Li2FeO4 (space group Cmcm) / PBE0 (remark: not the ground state) / magnetic moment 0.3 μB per atom
Mg2ZnTe3 (space group Immm) / r2SCAN+rVV10 / ΔH_f -0.7 eV/atom
Bi5Sb3O14 (space group P-1) / PBEsol / lattice parameter a 6.655 Å / unit-cell parameter b 7.058 Å / cell length c 7.646 Å / ρ 8.151 g/cm³ / nearest-neighbor distance averaged over all atoms 2.067 Å
C6Cl4S6Ru2 (space group C2/m), at a pressure of 2 GPa / LDA / effective mass of electrons 0.84 m₀
LaCo2P (space group Cmmm), AFM, alternating (100) planes / PBEsol / magnetic moment 0.0 μB per atom
LiTaS3 (space group Pnma), (010) biaxial strain, ε = +3% / AM05 / computed lowest direct bandgap 0.892 eV
BaPdSiGe2 (space group I4mm), (001) biaxial strain, ε = +1.5% / PBEsol / mean atomic volume 21 Å3/atom
LaCdIn5 (space group P4/mmm) / PBEsol / mean atomic volume 26 Å3/atom
MnFe2Al (space group P4/mmm) / LDA / compression modulus 202 GPa
Zn4MnSe4Te (space group I-4) / HSE06 / compression modulus 56 GPa
SrRh2O6 (space group P-31m) / r²SCAN / density of states within about 0.2 eV of the Fermi energy 0.486 states/eV per atom / spin polarisation of the electronic states near the Fermi level -91.11 % / largest single-site spin moment (m_max) 0.919 μ_B
TaSiC2 (space group Pmm2) / MACE-MPA-0 (machine-learned potential) / mean atomic volume 11 Å3/atom